With HSE06, we obtain for cubic perovskite BaNbO3 [Pm-3m] (remark: without LO-TO splitting) a highest Γ-point phonon frequency of 529 cm-1.
With SevenNet-l3i5 (machine-learned potential), we obtain for Ti2Ru3Al [P4/mmm] (+2.4% biaxial strain in the (001) plane) a volume of 14.7 Å^3/atom.
With rev-vdW-DF2, we obtain for TaW3B4 [Pmm2] (remark: doubtful: it includes the strain energy of another functional's geometry) an E_form of -0.50 eV atom⁻¹.
Calculations on Mo2IrRh [Cmmm] with LDA yield an E_form of -0.27 eV atom⁻¹.
Calculations on Pt2ZrS3Se3 [P3m1] (at 2 GPa) with HSE06+D3(BJ) yield a volume of 18.9 Å^3/atom.
Calculations on MgAs2 [I4122] (+1.8% shear strain between [110] and [001]) with PBEsol yield a calculated band-gap energy of 0.72 eV.
With LDA, we obtain for beta-lead dioxide [P42/mnm] a lowest q = 0 optical phonon frequency ν_opt (minus sign if imaginary) of -29.08 cm-1.
Calculations on Zr2PdBi3 [P-4m2] with PBEsol yield an average DOS within approximately ±0.2 eV of the Fermi level of 0.615 states/eV per atom, a VRH shear modulus G of 29.59 GPa, a modulus of elasticity (Hill average) of 80.59 GPa, a C11 of 126.8 GPa, a C12 of 101.2 GPa and a C13 of 66.64 GPa.
Calculations on BaNbP2O8 [C2/m] (+1.5% uniaxial strain along [100]) with r²SCAN+rVV10 yield a volume of 14.4 Å^3/atom.
With optB88-vdW, we obtain for Co2TiAl [P4/mmm] a volume of 12.3 Å^3/atom.
Calculations on PtAu2Zn3 [P4/mmm] with HSE06 yield an average DOS within approximately ±0.2 eV of the Fermi level of 0.226 states/eV per atom.
Calculations on Rb2HOCl [P21/m] with mTASK yield a m_e* of 0.50 m_e.